First-principles data

crystal; space group; case; theory; ΔEf [eV atom⁻¹]; measured
orthorhombic ThCo₅P₃H; Cmcm; -; r2SCAN; -0.63; -
orthorhombic La₃O₄(NO₃); Cmmm; -; r2SCAN; -2.66; -
tetragonal Ag₂MgO₄; I4₁/a; -; r2SCAN; -0.86; -
monoclinic LiTlBa₂Mg₄W₂O₈(PO₄)₄; C2; -; r2SCAN+rVV10; -2.67; -
monoclinic GaAsO₄; P2₁/c; non-spin-polarized; r2SCAN+rVV10; -1.68; GaAsO4 (P3121): formation enthalpy -240.6 kcal/mol (298 K)
cubic Th₃Ir₃O₁₁; Pn3̄; -; r2SCAN; -2.43; -
cubic ordered Ta₀.₅Nb₀.₅Ru₃; Fm3̄m; -; revTPSS; -0.15; -
GeSi2O6; P42/mnm; -; r2SCAN+rVV10; -2.58; -
Mo3Pt3C; C2/m; -; r2SCAN; -0.21; -
monoclinic Na₂Ba₇Si₂S₇; P2₁/m; -; r2SCANh; -1.90; -
tetragonal Nd₅CdTe₄; I4/m; -; r2SCAN+rVV10; -1.44; -
MnFe4NSe4; P2/c; -; r2SCAN; -0.36; -